{"formula": "alpha-Ga₂O₃", "sg": "R3̄c", "xc": "DFT (LDA)", "formation energy [eV per atom]": -2.19, "expt.": "Ga2O3 (monoclinic, C2/m): formation enthalpy = -1089.1 kJ/mol (298 K)"}
{"formula": "AlSiTa₆", "sg": "Pm3̄", "xc": "DFT-PBE", "formation energy [eV per atom]": -0.18}